Relaxed structures from a DFT study of the reaction O-H* + BCl3 + NH3 → O-BCl2* + NH3·HCl (first ligand exchange) on α-cristobalite SiO2(101) with 4.9 single silanols per nm²

They can include metastable forms, forms that only their symmetry keeps from distorting, and reference structures, such as a clean host or a free molecule. Many lattices were held, and may come from another functional. Learned potentials proposed many of the starting structures, and made any amorphous part.

A slab (1 B, 2 Cl, 15 H, 64 O and 32 Si atoms), relaxed in r2SCAN+rVV10 with the first 40 atoms held:
114
Lattice="12.8567 0 0 -2.0524 12.6918 0 0 0 25" pbc="T T F"
H 7.08 2.814 6
H 3.353 5.987 6
H -0.375 9.16 6
H 8.755 12.333 6
H 1.73 0.184 6.474
H 10.859 3.357 6.474
H 7.132 6.53 6.474
H 3.405 9.703 6.474
O 5.86 1.102 7.332
O 2.133 4.275 7.332
O 11.262 7.448 7.332
O 7.535 10.621 7.332
Si 6.589 2.542 7.355
Si 2.862 5.715 7.355
Si -0.866 8.888 7.355
Si 8.264 12.061 7.355
Si 2.254 0.295 7.843
O 9.267 0.518 7.774
Si 11.383 3.467 7.843
O 5.539 3.691 7.774
Si 7.656 6.64 7.843
O 1.812 6.864 7.774
Si 3.929 9.813 7.843
O 10.941 10.037 7.774
O 0 2.816 7.898
O 9.129 5.989 7.898
O 5.402 9.162 7.898
O 1.675 12.335 7.898
Si 5.232 0.017 8.345
O 2.383 1.84 8.29
Si 1.505 3.19 8.345
O 11.512 5.013 8.29
Si 10.634 6.363 8.345
O 7.785 8.186 8.29
Si 6.907 9.536 8.345
O 4.058 11.358 8.29
O 7.806 2.577 8.414
O 4.078 5.75 8.414
O 0.351 8.923 8.414
O 9.481 12.096 8.414
Si 10.776 11.239 8.849
Si 9.108 1.72 8.853
O 10.409 2.676 8.864
Si 5.38 4.893 8.853
O 6.681 5.849 8.865
Si 1.65 8.065 8.852
O 2.953 9.022 8.868
O -0.771 12.187 8.868
O 5.242 0.627 9.844
O 1.532 3.832 9.822
O 10.671 7.014 9.818
O 6.927 10.177 9.823
O 1.448 7.488 10.349
O 10.534 10.666 10.339
O 8.931 1.15 10.352
O 5.194 4.324 10.355
O 0.131 2.115 11.232
O 9.227 5.319 11.201
O 5.46 8.509 11.22
Si 4.617 0.393 11.314
Si 0.874 3.555 11.264
Si 9.997 6.743 11.252
Si 6.255 9.922 11.264
O 1.747 11.677 11.301
O -0.171 4.739 11.607
O 8.961 7.932 11.591
O 5.245 11.13 11.612
O 3.609 1.606 11.667
Si 9.419 1.359 11.885
Si 5.688 4.54 11.885
Si 1.927 7.662 11.886
Si 11.031 10.832 11.868
O -0.353 10.178 12.014
O 10.892 0.742 12.119
O 7.16 3.928 12.121
O 3.406 7.067 12.107
O 9.543 2.924 12.268
O 5.799 6.106 12.268
O 2.027 9.227 12.297
Si 1.167 10.583 12.332
O -1.657 12.386 12.286
O 5.779 0.386 12.434
Si 12.442 1.093 12.376
O 2.041 3.599 12.382
Si 8.708 4.301 12.36
O 11.157 6.758 12.38
Si 4.945 7.473 12.363
O 7.415 9.915 12.39
Si -0.395 5.874 12.744
Si 8.728 9.045 12.748
O 8.365 0.589 12.828
Si 3.37 2.767 12.776
O 4.645 3.757 12.844
O 0.888 6.857 12.829
O 9.998 10.045 12.828
Si 5.074 12.241 12.789
O -0.19 1.792 13.832
O 8.931 5.02 13.808
O 5.118 8.179 13.821
O 1.354 11.252 13.816
H 0.709 1.754 14.189
O 2.987 2.135 14.224
H 9.83 4.963 14.164
O -0.762 5.164 14.163
H 6.016 8.194 14.182
O 8.395 8.311 14.161
O 4.954 11.542 14.238
H -0.39 4.29 14.333
H 8.706 7.404 14.272
H 4.777 10.595 14.27
H 3.622 1.599 14.715
B 0.797 11.375 15.017
Cl -0.75 10.66 15.425
Cl 1.648 12.314 16.248

A slab (1 B, 2 Cl, 15 H, 64 O and 32 Si atoms), relaxed in r2SCAN+rVV10 with the first 40 atoms held:
114
Lattice="12.8567 0 0 -2.0524 12.6918 0 0 0 25" pbc="T T F"
H 7.08 2.814 6
H 3.353 5.987 6
H -0.375 9.16 6
H 8.755 12.333 6
H 1.73 0.184 6.474
H 10.859 3.357 6.474
H 7.132 6.53 6.474
H 3.405 9.703 6.474
O 5.86 1.102 7.332
O 2.133 4.275 7.332
O 11.262 7.448 7.332
O 7.535 10.621 7.332
Si 6.589 2.542 7.355
Si 2.862 5.715 7.355
Si -0.866 8.888 7.355
Si 8.264 12.061 7.355
Si 2.254 0.294 7.843
O 9.266 0.518 7.774
Si 11.383 3.467 7.843
O 5.539 3.691 7.774
Si 7.656 6.64 7.843
O 1.812 6.864 7.774
Si 3.929 9.813 7.843
O 10.942 10.037 7.774
O 0 2.816 7.898
O 9.129 5.989 7.898
O 5.402 9.162 7.898
O 1.675 12.335 7.898
Si 5.232 0.017 8.345
O 2.383 1.84 8.29
Si 1.505 3.19 8.345
O 11.512 5.013 8.29
Si 10.634 6.363 8.345
O 7.785 8.186 8.29
Si 6.907 9.536 8.345
O 4.058 11.358 8.29
O 7.806 2.577 8.414
O 4.078 5.75 8.414
O 0.351 8.923 8.414
O 9.48 12.096 8.414
Si 9.109 1.722 8.851
O 10.41 2.677 8.866
Si 5.379 4.892 8.853
O 6.679 5.85 8.865
Si 1.649 8.064 8.853
O 2.953 9.021 8.868
Si 10.778 11.237 8.852
O -0.772 12.19 8.868
O 5.233 0.642 9.833
O 1.539 3.843 9.817
O 10.67 7.018 9.816
O 6.909 10.17 9.832
O 5.202 4.301 10.347
O 1.439 7.486 10.347
O 10.559 10.663 10.345
O 8.941 1.157 10.358
O 0.14 2.137 11.227
O 9.2 5.356 11.207
Si 4.596 0.429 11.297
Si 0.878 3.579 11.259
Si 9.995 6.767 11.253
O 5.465 8.548 11.31
Si 6.275 9.946 11.297
O 1.767 11.701 11.339
O 3.588 1.64 11.64
O -0.172 4.759 11.592
O 8.981 7.973 11.592
O 5.286 11.179 11.648
Si 9.454 1.396 11.878
Si 5.692 4.534 11.876
Si 1.934 7.662 11.879
Si 11.074 10.844 11.87
O -0.314 10.197 12.04
O 10.915 0.768 12.128
O 7.162 3.916 12.129
O 3.406 7.039 12.073
O 9.568 2.962 12.246
O 5.812 6.104 12.218
O 2.049 9.223 12.288
O -1.634 12.404 12.264
O 5.795 0.478 12.385
Si 12.472 1.109 12.374
O 2.037 3.633 12.386
Si 8.704 4.322 12.359
O 11.154 6.767 12.382
Si 4.934 7.452 12.391
O 7.458 9.965 12.398
Si 1.212 10.598 12.385
Si -0.393 5.886 12.738
Si 5.08 12.346 12.739
O 8.401 0.635 12.845
Si 3.36 2.787 12.769
O 4.644 3.765 12.841
O 0.889 6.869 12.83
Si 8.763 9.08 12.758
O 10.042 10.07 12.845
O -0.148 1.798 13.831
O 8.928 5.026 13.814
O 5.034 8.035 13.895
O 1.404 11.279 13.854
H 0.757 1.753 14.175
O 2.985 2.125 14.205
H 9.833 4.983 14.157
O -0.758 5.167 14.154
H 5.907 8.247 14.247
O 8.439 8.348 14.171
O 4.851 11.628 14.194
H -0.374 4.298 14.324
H 8.69 7.42 14.261
H 3.612 1.51 14.607
H 1.352 10.709 14.626
B 4.138 11.866 15.288
Cl 5.703 0.82 15.743
Cl 3.7 10.549 16.362
